BN (No. 187) | PBEsol on HSE06 bands with spin–orbit coupling | basal-plane hole mobility at room temperature: 133.3 cm² V⁻¹ s⁻¹ | μ_h along c at room temperature: 8.709 cm² V⁻¹ s⁻¹ | mean in-plane hole mobility at room temperature (plane of strain): 133.3 cm² V⁻¹ s⁻¹ | hole mobility μ_h normal to the plane of strain at room temperature: 8.709 cm² V⁻¹ s⁻¹; vs experiment: BN (cubic, F-43m): hole mobility 500 cm²/(V s) (300 K, p-type, acceptor concentration 5e18 cm-3), hole mobility 500 cm²/(V s) (5e+18 carriers per cm³, Hall mobility, p-type)
AgCu2Rh (No. 123) | PBEsol | atomic volume: 13.2 Å³ per atom
Li2NaSb (No. 225) | WC | calculated minimum direct band gap: 1.746 eV
CuAu-ordered Ga0.5Al0.5N | PBEsol | static ε_r: 9.3